* C2RbS6Sc [R-3]: DFT (PBEsol) E_form -0.46 eV per atom
* Pb6S2SeTe3 [Amm2]: GW (G₀W₀@r²SCAN) theoretical VBM–CBM gap 0.79 eV
* AuPtRuTi [Pmmm]: TPSS E_form -0.45 eV per atom
* MgYCu2Ga2 [P-3m1]: r²SCAN+rVV10 atomic volume 17.2 A^3/atom
* BIn2OZr4 [P-3m1]: DFT (PBEsol) average DOS within approximately ±0.2 eV of the Fermi level 0.476 states/eV per atom, polycrystalline shear modulus in the Voigt-Reuss-Hill approximation 66.40 GPa, polycrystalline Young's modulus (Hill) 167.4 GPa, elastic stiffness constant C11 198.5 GPa, elastic stiffness constant C12 74.46 GPa, elastic stiffness constant C13 74.41 GPa
* Br2I4InRb2Sc [P-1]: DFT (PBEsol) (remark: without LO-TO splitting) ω_max(Γ) 238 1/cm
* LiPRhSc [F-43m]: HSE06 hybrid DFT atomic volume 13.7 A^3/atom
* ordered ZnS0.6Se0.2Te0.2 [R3m]: DFT (PBEsol) E_form -0.66 eV per atom
* As4BIn4P [Imm2]: DFT (PBEsol) average DOS within approximately ±0.2 eV of the Fermi level 0.101 states/eV per atom
* H6MnNa3 [R-3]: DFT (PBEsol) atomic volume 10.5 A^3/atom
* Pb6S3SeTe2 [C2/m]: DFT (PBEsol) (remark: doubtful) harmonic average of the effective mass of holes over crystal directions 0.106 m₀
* SnPtO4 [P2/m]: DFT (PBEsol) K0 194 GPa
* zinc-blende BeO, biaxial ε∥ = -1.5%, (001) plane: DFT (PBEsol) theoretical VBM–CBM gap 6.58 eV; vs measured: unstrained BeO (P63mc): band gap = 10.5 eV
* GaO3Sc [R3c]: SOGGA theoretical direct gap Eg,dir 3.982 eV
* Ca2NiRh3 [R-3m]: DFT (PBEsol) (remark: without LO-TO splitting) ω_max(Γ) 268 1/cm
* AuMg3Pt2 [P4/mmm], biaxial ε∥ = +1.5%, (110) plane: HSE06 hybrid DFT theoretical VBM–CBM gap 0.00 eV